Compound & Symmetry & Theory & N$_{v}$*K* for holes (HSE06) & HSE06 hole effective mass along the lightest direction [m₀] & Largest principal hole effective mass (HSE06) [m₀] & min[E$_{VB1}$(k) − E$_{VB2}$(k)] for the top two valence bands near the VBM (HSE06) [eV] & Assured hole Fermi surface complexity factor (HSE06) & Assured valence-band density of states effective mass at the HSE06 level [m₀] \\
\hline
trigonal BaZnO$_{2}$ & #152 & hybrid DFT (HSE06) & 1.3 & 3.92 & 4.61 & 0.01 & 1.3 & 3.78 \\
tetragonal Ba$_{2}$S$_{3}$ & #109 & hybrid DFT (HSE06) & 5.8 & 0.86 & 28.91 & 0.32 & 5.8 & 4.12 \\
orthorhombic ZnSiN$_{2}$ & #33 & hybrid DFT (HSE06) & 4.5 & 0.58 & 4.06 & 0.00 & 4.0 & 3.03 \\
Zn2SiO4 & I-42d & hybrid DFT (HSE06) & 4.8 & 4.45 & 8.56 & 0.03 & 4.8 & 13.16 \\
tetragonal Zn$_{2}$AsI & #122 & hybrid DFT (HSE06) & 0.8 & 0.44 & 0.83 & 0.13 & 0.8 & 0.45 \\
TlSe-type TlInSe$_{2}$ & - & hybrid DFT (HSE06) & 1.4 & 0.37 & 1.94 & 0.90 & 1.4 & 0.63 \\
hexagonal CaZnOS & #186 & hybrid DFT (HSE06) & 1.2 & 0.76 & 3.14 & 0.05 & 1.2 & 1.12 \\